First-principles data

Within HSE06+D3, TeAsI (space group P21/m) (-1.2% biaxial strain in the (100) plane) is found to have a longest As bond length in the first coordination shell of 3.180 angstrom and a (100) out-of-plane strain of 1.559 %.

Within PBEsol, Ti2ZrAl4O12 (space group R-3, no. 148) (ε_[11-20] = -3%, uniaxial) is found to have a calculated min. direct gap of 3.342 eV.

AlGa6PSb6 (space group Imm2, no. 44) was studied in B3LYP+SOC, where its calculated energy gap equals 0.94 eV.

Within evGW0@r²SCAN, BaLaNiSbO6 (space group Cm) (at 2 GPa) is found to have a calculated energy gap of 4.56 eV.

Within WC, Sc4Sb3Se (space group Cmmm, no. 65) (ε_biax = +1% in the (001) plane) is found to have a density of electronic states g(E) within roughly 0.2 eV on either side of the Fermi level of 0.338 states/eV per atom.

C4H5BrIN3 (space group P-1, no. 2) was studied in HSE06+D3, where its calculated min. direct gap equals 3.088 eV.

Within PBEsol, CoRuMoNb (space group F-43m, no. 216) (ε_[111] = -2.4%, uniaxial) is found to have a V/N of 13.9 Å³ per atom.

potassium thiogallate (KGaS2) (space group I-42d, no. 122) was studied in HSE06, where its formation energy equals -1.11 eV per atom.

ordered Mg0.4Zn0.6O (space group Imm2, no. 44) (ε_biax = -4.5% in the (001) plane) was studied in PBEsol, where its V/N equals 11.5 Å³ per atom.

Within PET-OMat-S (machine-learned potential), NiPt2Co2 (space group Imm2, no. 44) is found to have a V/N of 13.0 Å³ per atom.

Within AM05, Ta5Cr4 (space group I4/mmm) is found to have a density of electronic states g(E) within roughly 0.2 eV on either side of the Fermi level of 0.885 states/eV per atom.

SnPb2S2Te (space group P3m1, no. 156) was studied in LDA (remark: doubtful: the gap is so narrow that the bands may be inverted), where its hole effective mass m_h* harmonically averaged over directions equals 0.093 m₀.